Simulation summary

[PBEsol] In2GaPSb2 [P3m1, No. 156]: lowest optical phonon at the zone centre (negative if imaginary) = 33.94 cm⁻¹, mean lattice thermal conductivity at 300 K = 12.17 W/(m K), lattice thermal conductivity across the c axis at 300 K = 12.72 W/(m K), lattice thermal conductivity along the c axis at 300 K = 11.08 W/(m K), mean lattice thermal conductivity at 300 K with a single isotope of each element = 12.27 W/(m K)
[r²SCAN-L] MgZrNi2 [Fm-3m, No. 225]: volume = 15.1 Å³ per atom
[LDA] Ba3Rh6ZnCd2 [C2/m, No. 12] (remark: doubtful: it includes the strain energy of another functional's geometry): energy of mixing from BaRh2Zn and BaRh2Cd in the R-3m structure = 5.233 meV/atom
[WC] NbNiGe [P4/nmm, No. 129]: density of states within about 0.2 eV of the Fermi level = 0.848 states/eV per atom